DFT results

With rev-vdW-DF2, we obtain for CH3CH(CH3)NCHCH3* on Ni/Si-terminated NiSi(111) a d_min(C–Si), adsorbate C to surface Si of 1.96 angstrom, a d_min(N–Si), adsorbate N to surface Si of 1.96 angstrom, a longest C-C bond length in the adsorbate of 1.53 angstrom and a largest C-N bond length inside the adsorbate of 1.53 angstrom.

With rev-vdW-DF2, we obtain for CH3CH2CH2CH(ads) on Si-terminated TiSi2(111), C54 phase a d_min(C–Si), adsorbate C to surface Si of 1.90 angstrom, a d_min(C–Ti), adsorbate C to surface Ti of 2.46 angstrom, a d_min(H–Ti), adsorbate H to surface Ti of 2.09 angstrom and a longest C-C bond length in the adsorbate of 1.55 angstrom.

Calculations on CH3NCNCH2 adsorbed on the (111) facet of CoSi2 with Si as the terminating layer with rev-vdW-DF2 yield a d_min(C–Si), adsorbate C to surface Si of 1.94 angstrom, a d_min(C–Co), adsorbate C to surface Co of 2.06 angstrom, a d_min(N–Si), adsorbate N to surface Si of 1.75 angstrom and a largest C-N bond length inside the adsorbate of 1.46 angstrom.

With rev-vdW-DF2, we obtain for C2H2 adspecies on the Si-terminated (011) surface of PtSi (cell axes b < a < c) a d_min(C–Si), adsorbate C to surface Si of 1.91 angstrom, a d(C–H) in the adsorbate of 1.10 angstrom and a d(C–C) in the adsorbate of 1.36 angstrom.

With rev-vdW-DF2, we obtain for Si-terminated hexagonal MoSi2(10-11) with adsorbed CH3CH2CH2 a d_min(C–Si), adsorbate C to surface Si of 1.91 angstrom and a longest C-C bond length in the adsorbate of 1.54 angstrom.

Calculations on CH3CHCH2/t-WSi2(112) (Si-terminated) with rev-vdW-DF2 yield a d_min(C–Si), adsorbate C to surface Si of 1.92 angstrom, a largest C-H bond length inside the adsorbate of 1.11 angstrom and a longest C-C bond length in the adsorbate of 1.54 angstrom.

With rev-vdW-DF2, we obtain for EtCp adsorbed on Si-terminated NiSi2(111) a d_min(C–Si), adsorbate C to surface Si of 1.97 angstrom and a longest C-C bond length in the adsorbate of 1.53 angstrom.

Calculations on adsorbed C2H5 on CoSi(100) (mixed Co/Si termination, 15.4 Si/nm² preadsorbed) (cell cross-section 1.17 nm^2) with rev-vdW-DF2 (remark: the surface itself rearranges; the layer rearranges into a higher form than its reference, and a lower one may exist) yield a d_min(C–Si), adsorbate C to surface Si of 1.90 angstrom, a d(C–H) in the adsorbate of 1.10 angstrom and a d(C–C) in the adsorbate of 1.53 angstrom.